First-principles data

At the SCAN+rVV10 level, Ga3AlAs2P2 (space group Pmm2) shows a formation energy of -0.46 eV atom⁻¹.

According to HSE06+D3(BJ), OF2 (space group I4_1/amd, #141) has a theoretical E_gap of 6.31 eV.

At the PET-OMat-S (machine-learned potential) level, L12 Ni3Pd (remark: without LO-TO splitting) shows an ω_max(Γ) of 264 cm-1.

According to CAM-B3LYP, Rb2InBiBr4Cl2 (space group P1, #1) has a highest Γ-point phonon frequency of the simulation cell of 217.4 cm-1 and an excess enthalpy over a mechanical mixture of R3 Rb2InBiCl6 and R3 Rb2InBiBr6 of 1.587 meV/atom.